Simulation summary

amorphous HfO$_{2}$ with 6.7 OH/nm², reaction SiH3Cl → SiH3* + Cl*, surface cell area 1.19 nm², p = 10 Pa by transition-state theory on rev-vdW-DF2//r2SCAN+rVV10 (remark: this method missed its lab check on sticking probabilities; a lower path may exist; an adduct forms first, over the path's highest saddle; one patch of a glass that a learned potential made) -> log10 of the first-order rate constant for reaction of the adsorbed species, in s⁻¹, at 250 °C 12.6, lg(r$_{f}$ / s⁻¹) per site, reverse reaction excluded, T = 250 °C 2.7
bare ruthenium(0001), reaction Co(CO)3(NO) → Co(CO)3* + NO*, in-plane cell area 1.01 nm² by r2SCAN+rVV10 (remark: not checked against measurements) -> ΔE$_{rxn}$ (separated reactants → adsorbed products) -4.30 eV
bare TiN(100), reaction Mo(CO)6 → Mo(CO)5* + CO* at a full inhibitor layer of trimethoxy(phenyl)silane (bound by SiPh(OMe)3 → SiC8H11O2* + CH3O*; 1.1 per nm²), less one molecule per cell,, 1.78 nm² cell by optB88-vdW//r2SCAN+rVV10 (remark: not checked against measurements; its electronic state is in doubt) -> ΔE$_{rxn}$ (separated reactants → adsorbed products) -2.55 eV
(2×1)-O/W(110) with 1/2 ML of O at 3-fold sites, reaction MoCl5 → MoCl4* + Cl* at a full inhibitor layer of (dimethylamino)trimethylsilane (bound by SiMe3(NMe2) → SiC3H9* + C2H6N*; 1.2 per nm²), in-plane cell area 1.70 nm² by r2SCAN+rVV10 (remark: not checked against measurements) -> transition-state level, with the zero of energy at the separated reactants -1.62 eV, ΔE$_{rxn}$ (separated reactants → adsorbed products) -2.57 eV
amorphous SiO2 with 4.1 OH per nm², HfCl4 adsorbed on a full inhibitor layer of phenol (bound by phenol + OH* → C6H5O* + H2O; 4.1 per nm²), less one molecule per cell,, 1.45 nm² cell by optB88-vdW//r2SCAN+rVV10 (remark: not checked against measurements; one patch of a glass that a learned potential made; the slab has a lower form) -> molecular ΔE$_{ads}$ (negative for binding) -0.75 eV
bare Cu(111), reaction [C8H17O3P]H* + HfCp(NMe2)3 → [C8H17O3P]Hf(C5H5)(NMe2)2* + HNMe2 (HfCp(NMe2)3 = (cyclopentadienyl)tris(dimethylamido)hafnium) at a full inhibitor layer of octylphosphonic acid (bound by OctPO3H2 → PC8H18O3* + ½ H2; 5.4 per nm²), less one molecule per cell,, 1.48 nm² cell by rev-vdW-DF2//r2SCAN+rVV10 (remark: not checked against measurements; a structure isn't fully relaxed; the reference layer relaxed to a lower form; the top may be a constrained point on the way into the layer) -> transition-state level, with the zero of energy at the separated reactants 3.84 eV
bare iridium(111), tetrakis(dimethylamido)hafnium adsorbed on a full inhibitor layer of (dimethylamino)trimethylsilane (bound by SiMe3(NMe2) → SiC5H14N* + ½ H2; 1.9 per nm²), in-plane cell area 1.59 nm² by optB88-vdW//r2SCAN+rVV10 (remark: not checked against measurements) -> molecular ΔE$_{ads}$ (negative for binding) -1.02 eV